{"formula": "amorphous InGaZnO4", "case": "Zn atom (bonded to 4 O; to 5 O without the defect; 2.44 Å from the defect) at an O vacancy holding one H (charge +1; as H on metal; the missing O was bonded to 1 In, 1 Ga and 2 Zn; nearest metals Ga at 1.9 Å, Zn at 2.3 Å, Zn at 2.4 Å, In at 2.5 Å and Zn at 3.2 Å)", "xc": "r²SCAN", "remark": "such values missed their lab check; a learned potential made the glass", "⁶⁷Zn quadrupolar coupling constant C_Q [MHz]": -31.0, "quadrupole asymmetry parameter η": 0.79}